Calculations on monoclinic AuKRbP in P2₁/m with r²SCAN yield an electron effective mass of 0.33 m_0.
With r2SCAN+D3(BJ)-ATM, we obtain for monoclinic BiZn₃I₃ in Pm an electron effective mass of 0.12 m_0.
Calculations on orthorhombic magnesium selenate (MgSeO₄) in Pmn2₁ with BLYP yield an electron effective mass of 0.52 m_0.
With mTASK, we obtain for trigonal PtRbO₆I in P312 (remark: doubtful) an electron effective mass of 1.87 m_0.
With r²SCAN, we obtain for orthorhombic Hg₂Cd₅S₆Se in Imm2 an electron effective mass of 0.10 m_0.
Calculations on orthorhombic AlGa₂PSb₂ in Imm2 with GGA-PBEsol (remark: doubtful: the gap is so narrow that the bands may be inverted) yield an electron effective mass of 0.04 m_0.
Calculations on monoclinic BiMgAsO₄ in Cm with DFT-LDA yield an electron effective mass of 0.50 m_0.
Calculations on orthorhombic PtCa₂O₄ in Cmmm with SG4 yield an electron effective mass of 1.33 m_0.
With r2SCAN+D4, we obtain for rhombohedral Cu₃K₂RbAs₂ in R-3m an electron effective mass of 0.35 m_0.
Calculations on tetragonal ZrCdRbCsO₄ in I-4 with r²SCAN yield an electron effective mass of 0.51 m_0.
Calculations on hexagonal Fr₃TeSe in P-6 with r²SCAN (remark: doubtful) yield an electron effective mass of 0.51 m_0.
Calculations on Cu2CdSiSe2Te2 in Fmm2 with HSE yield an electron effective mass of 0.13 m_0.
With r2SCAN+rVV10, we obtain for cubic MgSrCs₂Br₆ in Fm-3m an electron effective mass of 0.31 m_0.
With r²SCAN, we obtain for monoclinic Pb₅CdSe₆ in C2/m (remark: doubtful) an electron effective mass of 0.20 m_0.
Calculations on rhombohedral ScCdAsSe in R3m with HSE yield an electron effective mass of 0.21 m_0.
With HISS+SOC, we obtain for monoclinic magnesium tantalate (MgTa₂O₆) in C2/m (remark: doubtful) an electron effective mass of 1.52 m_0.
With GGA-PBEsol, we obtain for monoclinic Ga₄MgO₇ in C2/c an electron effective mass of 0.30 m_0.
Calculations on monoclinic SnSi₃Ge₂N₈ in Pm with HSE yield an electron effective mass of 0.37 m_0.
Calculations on monoclinic AcLaLi₄Cs₂As₄ in C2/m with r²SCAN (remark: doubtful) yield an electron effective mass of 0.47 m_0.
Calculations on rhombohedral InYS₂ in R-3m with GGA-PBEsol (remark: doubtful) yield an electron effective mass of 0.89 m_0.
Calculations on monoclinic Bi₄Te₄I₃Cl in Cm with PBEsol+D3(BJ) yield an electron effective mass of 0.25 m_0.
With MS-B86bl, we obtain for tetragonal GaAg₂LuS₄ in I-4 an electron effective mass of 0.28 m_0.
With r²SCAN, we obtain for triclinic Al₇P₄SbAs₂ in P1 (remark: doubtful) an electron effective mass of 0.32 m_0.
With MS0, we obtain for InGaAl2Sb4 in P-42m an electron effective mass of 0.13 m_0.